Relaxed structures from a DFT study of interstitial Li at the P core of the 90° Shockley partial in GaP (F-43m)

They can include metastable forms and reference structures, such as a clean host or a free molecule. Learned potentials proposed many of the starting structures, and made any amorphous part.

The host after the guest has left (288 Ga and 288 P atoms), relaxed in r2SCAN:
576
Lattice="18.8726 -18.9398 0.0166 21.1277 18.9398 -0.0294 0 0 15.4207" pbc="T T T"
Ga 21.827 -15.371 0.049
P 14.987 -13.107 0.038
P 21.732 -13.011 0.029
Ga 17.236 -12.277 0.04
Ga 23.933 -12.174 0.011
P 17.246 -9.9 0.024
P 10.533 -9.847 0.022
Ga 12.784 -9.063 0.011
Ga 19.484 -9.095 0.016
P 19.543 -6.728 0.008
Ga 8.265 -5.863 0.029
Ga 15.1 -5.913 0.009
P 15.229 -3.551 0.003
P 8.179 -3.503 0.037
Ga 17.501 -2.77 -0.001
Ga 30.75 -2.75 0.006
P 17.821 -0.42 -0.002
P 7.316 2.789 0.006
P 13.792 2.885 -0.008
Ga 36.16 3.437 0.026
Ga 29.256 3.548 0.026
Ga 15.986 3.595 -0.009
P 16.059 5.938 -0.012
P 22.665 5.913 -0.015
P 29.36 5.92 0.013
Ga 24.896 6.716 -0.009
Ga 31.616 6.702 -0.008
P 24.945 9.08 -0.004
Ga 13.872 9.826 -0.009
Ga 20.515 9.823 -0.008
Ga 27.178 9.882 0.006
P 13.87 12.181 0.007
P 20.498 12.175 0.01
P 27.165 12.249 0.006
Ga 22.701 12.998 0.007
P 22.606 15.358 0.028
P 19.62 -16.19 0.062
Ga 3.682 -2.754 0.053
P 3.33 -0.399 0.125
P 31.128 -0.404 0.074
Ga 1.102 0.397 0.115
Ga 7.584 0.404 0.074
Ga 18.231 15.976 0.075
Ga 13.374 0.584 0.24
P 36.682 -0.644 0.412
Ga 11.149 0.593 1.308
P 34.652 -0.601 1.382
P 11.773 -3.426 1.806
Ga 33.984 -2.883 1.815
P 27.691 -0.43 1.801
P 10.531 2.84 1.835
P 25.035 -12.96 1.924
P 13.895 -9.882 1.945
P 20.606 -9.87 1.94
P 27.239 -9.819 1.903
Ga 22.825 -9.064 1.93
Ga 29.466 -9.08 1.903
P 16.196 -6.71 1.949
P 22.873 -6.707 1.919
P 29.5 -6.729 1.893
Ga 18.445 -5.926 1.937
Ga 25.095 -5.921 1.902
Ga 11.712 -5.813 1.887
P 18.575 -3.562 1.939
P 25.205 -3.56 1.886
Ga 20.824 -2.761 1.918
Ga 27.425 -2.793 1.865
Ga 14.127 -2.704 1.912
P 21.092 -0.404 1.924
Ga 23.327 0.414 1.896
P 17.02 2.746 1.919
P 23.64 2.766 1.915
Ga 32.745 3.447 1.884
Ga 19.233 3.535 1.917
Ga 6.227 3.63 1.913
Ga 25.901 3.565 1.924
Ga 12.695 3.676 1.897
P 32.749 5.849 1.909
P 19.348 5.893 1.91
P 26.011 5.931 1.924
P 12.746 6.006 1.912
Ga 14.964 6.713 1.911
Ga 21.566 6.695 1.917
Ga 8.366 6.774 1.873
P 14.983 9.058 1.91
P 21.617 9.054 1.924
P 28.314 9.097 1.938
Ga 17.199 9.802 1.908
Ga 23.835 9.871 1.927
P 17.19 12.148 1.901
P 23.825 12.235 1.94
Ga 26.048 13.056 1.941
P 16.285 -16.235 1.971
Ga 18.502 -15.388 1.978
P 18.399 -13.031 1.961
Ga 13.876 -12.271 1.96
Ga 20.623 -12.23 1.953
Ga 16.142 -9.084 1.951
Ga 9.423 -9.009 1.954
P 9.447 -6.615 1.952
Ga 31.693 -5.895 1.954
P 4.84 -3.52 1.987
P 31.724 -3.486 1.999
Ga 7.068 -2.671 2.008
P 14.621 -0.387 1.985
Ga 4.461 0.421 2.037
Ga 16.82 0.382 1.951
Ga 29.907 0.383 2.05
P 30.416 2.701 1.958
P 4.055 2.773 1.961
Ga 28.263 6.713 1.953
Ga 19.395 12.925 1.951
P 19.326 15.27 1.999
Ga 21.488 16.136 1.964
P 21.217 18.502 2.011
P 6.74 -0.316 2.134
Ga 37.909 0.371 2.127
P 11.293 -0.339 3.541
Ga 34.697 0.415 3.618
Ga 26.635 0.389 3.718
Ga 26.122 -9.093 3.835
P 26.142 -6.752 3.829
P 12.815 -6.636 3.847
Ga 28.364 -6.059 3.815
Ga 21.787 -5.916 3.846
P 28.389 -3.74 3.775
P 21.917 -3.557 3.837
P 34.93 -3.648 3.813
Ga 24.145 -2.759 3.814
Ga 10.757 -2.635 3.787
P 24.412 -0.402 3.806
P 20.316 2.744 3.845
P 27.037 2.732 3.838
P 34.057 2.718 3.755
P 13.718 2.766 3.814
Ga 15.928 3.533 3.839
Ga 22.546 3.557 3.841
Ga 9.459 3.67 3.781
P 16.028 5.894 3.836
P 22.672 5.92 3.844
P 9.452 6.012 3.796
Ga 18.245 6.664 3.836
Ga 24.902 6.735 3.845
Ga 31.644 6.694 3.84
Ga 11.659 6.762 3.837
P 18.292 9.018 3.833
P 11.665 9.102 3.831
Ga 13.883 9.832 3.83
P 13.889 12.182 3.835
Ga 16.093 12.937 3.821
P 19.62 -16.18 3.919
Ga 21.831 -15.374 3.907
P 15.059 -13.03 3.883
P 21.729 -13.017 3.883
Ga 17.291 -12.232 3.889
Ga 23.936 -12.219 3.866
P 10.543 -9.852 3.871
P 17.275 -9.869 3.875
P 23.911 -9.866 3.856
Ga 19.507 -9.078 3.869
Ga 12.784 -9.03 3.865
P 19.559 -6.716 3.86
Ga 15.085 -5.882 3.876
Ga 8.338 -5.753 3.887
P 15.182 -3.512 3.883
P 8.36 -3.341 3.904
Ga 3.661 -2.757 3.912
Ga 17.476 -2.753 3.868
P 3.33 -0.398 3.933
P 17.802 -0.403 3.921
Ga 13.51 0.386 3.896
Ga 20.048 0.389 3.878
P 7.259 2.902 3.865
Ga 29.357 3.474 3.911
Ga 36.291 3.548 3.854
P 29.394 5.871 3.88
P 24.965 9.105 3.853
Ga 20.503 9.815 3.855
Ga 27.202 9.929 3.856
P 20.493 12.169 3.876
P 27.22 12.313 3.864
Ga 22.692 12.999 3.87
P 22.593 15.359 3.896
Ga 18.216 16.125 3.899
Ga 30.51 -2.868 3.955
P 36.863 -0.442 4.026
Ga 1.115 0.408 3.959
Ga 7.706 0.596 4.139
P 29.92 -0.58 4.421
Ga 9.93 0.585 5.195
P 27.892 -0.572 5.456
P 33.515 -0.452 5.451
P 25.18 -3.587 5.745
Ga 27.398 -2.879 5.687
Ga 33.777 -2.824 5.676
P 10.497 2.836 5.694
Ga 32.909 3.542 5.726
Ga 12.701 3.584 5.749
Ga 25.909 3.562 5.738
P 32.825 5.914 5.749
Ga 8.355 6.746 5.741
P 17.186 12.149 5.739
P 18.407 -13.019 5.825
P 25.02 -12.972 5.81
Ga 13.931 -12.221 5.806
Ga 20.628 -12.228 5.814
P 20.606 -9.867 5.8
P 13.922 -9.847 5.792
P 27.217 -9.848 5.767
Ga 16.166 -9.066 5.802
Ga 22.823 -9.069 5.783
Ga 29.434 -9.101 5.779
Ga 9.427 -9.009 5.795
P 29.445 -6.762 5.769
P 16.215 -6.702 5.792
P 22.866 -6.713 5.776
P 9.448 -6.618 5.809
Ga 31.658 -6.037 5.783
Ga 18.464 -5.92 5.789
Ga 25.086 -5.942 5.76
Ga 11.71 -5.815 5.794
P 31.646 -3.698 5.802
P 18.599 -3.561 5.781
P 4.81 -3.539 5.834
P 11.761 -3.423 5.795
Ga 20.85 -2.761 5.772
Ga 7.026 -2.681 5.82
Ga 14.086 -2.682 5.834
P 21.161 -0.409 5.778
Ga 16.663 0.392 5.84
Ga 23.394 0.41 5.751
P 16.995 2.745 5.775
P 30.67 2.712 5.816
P 4.031 2.773 5.834
P 23.654 2.765 5.759
Ga 19.221 3.524 5.766
Ga 6.217 3.62 5.817
P 12.732 5.943 5.754
P 19.342 5.884 5.762
P 26.018 5.929 5.763
Ga 14.947 6.692 5.759
Ga 21.559 6.69 5.769
Ga 28.265 6.727 5.775
P 14.975 9.043 5.754
P 21.614 9.05 5.78
P 28.315 9.106 5.778
Ga 17.191 9.799 5.752
Ga 23.829 9.867 5.779
P 23.815 12.229 5.796
Ga 19.377 12.968 5.79
Ga 26.034 13.045 5.788
P 19.298 15.33 5.821
Ga 21.474 16.164 5.825
P 16.288 -16.18 5.852
Ga 18.511 -15.378 5.851
P 6.466 -0.369 5.91
Ga 4.275 0.408 5.906
Ga 37.858 0.422 5.938
P 21.198 18.531 5.876
P 14.37 -0.329 5.952
Ga 31.349 0.413 5.959
P 9.778 -0.368 7.403
Ga 34.517 0.39 7.421
P 34.873 -3.675 7.59
Ga 10.407 -2.66 7.639
P 24.563 -0.4 7.616
Ga 26.862 0.41 7.573
P 27.079 2.76 7.627
Ga 9.472 3.64 7.64
Ga 16.068 12.912 7.643
P 21.722 -13.017 7.749
Ga 23.923 -12.186 7.728
P 17.271 -9.866 7.738
P 10.547 -9.839 7.719
P 23.913 -9.836 7.715
Ga 12.797 -9.053 7.722
Ga 19.505 -9.075 7.73
Ga 26.13 -9.062 7.694
P 12.846 -6.675 7.702
P 19.56 -6.711 7.722
P 26.167 -6.708 7.693
Ga 28.383 -5.952 7.694
Ga 8.265 -5.859 7.739
Ga 15.109 -5.906 7.723
Ga 21.793 -5.913 7.71
P 28.441 -3.589 7.67
P 15.238 -3.546 7.715
P 21.934 -3.549 7.702
Ga 17.511 -2.765 7.713
Ga 24.173 -2.75 7.683
P 17.835 -0.416 7.71
Ga 20.072 0.386 7.691
P 20.313 2.742 7.691
P 34.028 2.721 7.663
P 7.309 2.787 7.725
P 13.788 2.887 7.702
Ga 29.375 3.52 7.675
Ga 36.255 3.549 7.74
Ga 15.98 3.601 7.7
Ga 22.546 3.55 7.682
P 16.054 5.944 7.692
P 22.665 5.909 7.692
P 29.4 5.903 7.682
P 9.442 5.982 7.665
Ga 11.654 6.725 7.682
Ga 18.267 6.689 7.685
Ga 24.896 6.715 7.688
Ga 31.649 6.712 7.669
P 18.304 9.035 7.675
P 11.658 9.067 7.684
P 24.947 9.08 7.703
Ga 13.879 9.793 7.688
Ga 20.507 9.842 7.702
Ga 27.177 9.891 7.705
P 13.872 12.133 7.69
P 20.488 12.201 7.716
P 27.165 12.256 7.716
Ga 22.691 13.016 7.725
Ga 18.146 16.122 7.715
P 19.597 -16.186 7.804
Ga 21.81 -15.379 7.779
P 15.047 -13.025 7.751
Ga 17.282 -12.233 7.752
P 8.179 -3.5 7.754
Ga 30.663 -2.925 7.769
Ga 3.667 -2.746 7.78
P 36.692 -0.452 7.786
Ga 7.577 0.404 7.807
P 22.587 15.378 7.755
P 3.276 -0.397 7.879
Ga 1.023 0.395 7.889
Ga 13.371 0.586 7.952
P 31.239 -0.626 8.118
Ga 11.152 0.592 9.023
P 33.239 -0.642 9.095
P 11.778 -3.427 9.516
Ga 33.784 -2.955 9.504
P 10.531 2.836 9.548
P 25.021 -12.97 9.641
P 27.211 -9.84 9.62
Ga 22.822 -9.065 9.648
Ga 29.428 -9.11 9.626
P 29.435 -6.768 9.624
P 22.878 -6.705 9.639
Ga 25.099 -5.912 9.625
Ga 11.716 -5.813 9.598
P 25.221 -3.549 9.62
Ga 20.848 -2.757 9.63
Ga 27.442 -2.771 9.616
Ga 14.131 -2.702 9.622
P 21.162 -0.404 9.613
P 27.739 -0.411 9.577
Ga 23.435 0.4 9.57
P 30.4 2.729 9.642
P 17.02 2.751 9.626
P 23.664 2.758 9.593
Ga 19.236 3.535 9.621
Ga 25.923 3.546 9.575
Ga 32.726 3.483 9.564
Ga 6.218 3.622 9.632
Ga 12.695 3.672 9.609
P 19.348 5.893 9.615
P 26.024 5.918 9.6
P 32.746 5.873 9.594
P 12.745 6 9.625
Ga 14.964 6.704 9.623
Ga 21.565 6.697 9.62
Ga 28.268 6.723 9.61
Ga 8.35 6.758 9.59
P 14.98 9.045 9.621
P 21.615 9.058 9.626
P 28.316 9.103 9.623
Ga 17.197 9.786 9.596
Ga 23.834 9.872 9.632
P 17.182 12.128 9.562
P 23.82 12.238 9.649
Ga 19.359 12.969 9.633
P 16.219 -16.221 9.737
Ga 18.467 -15.409 9.729
P 18.379 -13.046 9.688
Ga 13.877 -12.272 9.673
Ga 20.608 -12.239 9.675
P 13.899 -9.881 9.662
P 20.602 -9.875 9.658
Ga 16.145 -9.083 9.667
Ga 9.426 -9.005 9.65
P 16.203 -6.708 9.664
P 9.451 -6.614 9.657
Ga 31.656 -6.099 9.655
Ga 18.454 -5.923 9.652
P 31.646 -3.776 9.685
P 18.593 -3.558 9.65
P 4.831 -3.519 9.705
Ga 7.062 -2.672 9.724
P 14.626 -0.385 9.691
Ga 16.824 0.386 9.657
P 4.045 2.768 9.685
Ga 26.044 13.056 9.652
P 19.251 15.335 9.65
Ga 21.427 16.158 9.675
Ga 4.421 0.414 9.775
Ga 29.928 0.405 9.77
Ga 37.549 0.363 9.803
P 20.97 18.506 9.774
P 6.713 -0.319 9.859
P 11.306 -0.344 11.249
Ga 33.098 0.345 11.281
P 34.911 -3.767 11.412
P 28.483 -3.572 11.55
Ga 24.161 -2.749 11.549
Ga 10.762 -2.638 11.495
P 24.447 -0.392 11.531
Ga 26.678 0.428 11.515
P 33.761 2.643 11.504
P 20.326 2.745 11.544
P 13.723 2.764 11.524
P 26.99 2.776 11.53
Ga 22.562 3.549 11.531
Ga 9.461 3.668 11.492
P 22.679 5.914 11.54
P 9.45 6.007 11.507
Ga 18.248 6.661 11.542
Ga 24.913 6.721 11.536
Ga 31.618 6.714 11.526
P 18.29 9.014 11.53
P 11.657 9.087 11.543
Ga 20.497 9.822 11.55
Ga 16.086 12.843 11.486
Ga 21.819 -15.378 11.628
P 14.973 -13.134 11.611
P 21.722 -13.019 11.601
Ga 17.225 -12.294 11.608
Ga 23.933 -12.208 11.582
P 17.246 -9.914 11.591
P 10.536 -9.84 11.574
P 23.921 -9.848 11.572
Ga 19.485 -9.102 11.584
Ga 26.135 -9.054 11.554
Ga 12.78 -9.034 11.578
P 19.553 -6.733 11.574
P 26.178 -6.698 11.554
P 12.815 -6.639 11.559
Ga 15.084 -5.884 11.587
Ga 21.785 -5.92 11.565
Ga 28.396 -5.934 11.552
Ga 8.34 -5.759 11.595
P 21.927 -3.557 11.556
P 15.186 -3.512 11.592
P 8.364 -3.347 11.61
Ga 3.635 -2.756 11.62
Ga 17.48 -2.751 11.572
Ga 30.691 -2.812 11.59
P 17.818 -0.402 11.617
Ga 13.519 0.384 11.604
Ga 20.071 0.388 11.56
P 7.264 2.898 11.574
Ga 36.109 3.399 11.605
Ga 15.932 3.534 11.55
Ga 29.259 3.568 11.554
P 16.03 5.895 11.551
P 29.362 5.933 11.553
Ga 11.655 6.751 11.551
P 24.969 9.094 11.551
Ga 13.882 9.786 11.559
Ga 27.205 9.919 11.556
P 13.882 12.119 11.565
P 20.474 12.182 11.556
P 27.222 12.304 11.568
Ga 22.677 13.001 11.573
P 22.561 15.365 11.593
Ga 18.171 16.031 11.623
P 19.601 -16.193 11.651
P 3.232 -0.404 11.651
P 30.922 -0.445 11.692
Ga 0.972 0.384 11.689
Ga 7.722 0.593 11.84
P 36.494 -0.598 11.952
P 34.417 -0.641 12.927
Ga 9.942 0.585 12.893
Ga 33.967 -2.946 13.349
P 10.503 2.835 13.402
Ga 32.637 3.525 13.425
Ga 8.364 6.763 13.448
P 17.187 12.115 13.434
P 18.369 -13.057 13.537
P 25.03 -12.961 13.518
Ga 13.857 -12.283 13.522
Ga 20.602 -12.244 13.526
P 13.891 -9.892 13.504
P 20.598 -9.879 13.511
P 27.233 -9.825 13.475
Ga 16.137 -9.097 13.512
Ga 22.82 -9.063 13.496
Ga 29.449 -9.067 13.482
Ga 9.423 -9.014 13.509
P 16.201 -6.725 13.501
P 22.877 -6.703 13.491
P 29.483 -6.716 13.475
P 9.447 -6.622 13.52
Ga 31.7 -5.979 13.498
Ga 18.448 -5.935 13.497
Ga 25.101 -5.904 13.481
Ga 11.709 -5.817 13.504
P 18.586 -3.572 13.488
P 31.754 -3.617 13.502
P 4.811 -3.548 13.527
P 25.225 -3.543 13.478
P 11.763 -3.426 13.504
Ga 20.835 -2.767 13.478
Ga 7.027 -2.687 13.518
Ga 14.087 -2.682 13.541
Ga 27.447 -2.747 13.475
P 21.136 -0.413 13.479
P 27.72 -0.388 13.457
Ga 16.672 0.392 13.54
Ga 23.36 0.413 13.454
P 17.003 2.745 13.483
P 4.049 2.774 13.533
P 23.639 2.767 13.47
P 30.341 2.761 13.503
Ga 19.231 3.525 13.471
Ga 6.229 3.629 13.521
Ga 12.706 3.579 13.46
Ga 25.887 3.578 13.466
P 12.736 5.936 13.464
P 19.345 5.887 13.471
P 26.008 5.94 13.476
P 32.717 5.897 13.462
Ga 14.948 6.686 13.482
Ga 21.566 6.687 13.47
Ga 28.254 6.733 13.491
P 14.974 9.035 13.489
P 21.612 9.049 13.476
P 28.31 9.109 13.492
Ga 17.195 9.774 13.458
Ga 23.833 9.856 13.481
P 23.813 12.219 13.492
Ga 19.382 12.92 13.501
Ga 26.035 13.034 13.492
P 19.299 15.27 13.532
Ga 21.458 16.147 13.539
P 16.208 -16.263 13.576
Ga 18.457 -15.419 13.566
P 6.473 -0.374 13.592
Ga 4.285 0.406 13.575
Ga 29.948 0.425 13.621
P 21.056 18.503 13.642
P 14.376 -0.329 13.659
Ga 37.636 0.332 13.762
P 9.784 -0.368 15.098
Ga 33.438 0.374 15.083
P 34.947 -3.774 15.319
Ga 10.407 -2.66 15.344
Ga 26.617 0.427 15.341
P 33.819 2.697 15.311
Ga 9.477 3.644 15.345
P 23.927 -9.824 15.422
Ga 26.147 -9.041 15.402
P 12.838 -6.682 15.411
P 26.197 -6.686 15.401
Ga 21.775 -5.923 15.416
Ga 28.419 -5.915 15.399
P 21.904 -3.56 15.411
P 28.535 -3.554 15.382
Ga 24.133 -2.75 15.392
P 24.394 -0.391 15.391
Ga 20.052 0.389 15.397
P 20.311 2.744 15.405
P 26.978 2.772 15.403
Ga 22.545 3.553 15.403
P 9.449 5.988 15.369
Ga 11.66 6.73 15.386
Ga 18.27 6.691 15.401
P 18.303 9.04 15.398
P 11.665 9.074 15.382
Ga 16.097 12.842 15.366
